DFT results

compound, symmetry, case, functional, remark, E_surf [J/m²]
TiRuFeAl, F-43m, "(110) surface, 6.3 Å film", r²SCAN, doubtful, 2.30
Y₃NiZn₂Al₃ intermetallic, "P6̄2m, hexagonal", "(101̄0) slab, 12.0 Å slab", BLYP, doubtful: it includes the strain energy of another functional's geometry, 1.14
TiTaWAl intermetallic, "P4mm, tetragonal", "(110) slab, 9.2 Å slab", r2SCAN+SOC, -, 2.46
Sr3Bi2, R-3c, "(10-11) surface, 10.4 Å film", GGA-PBEsol, -, 0.49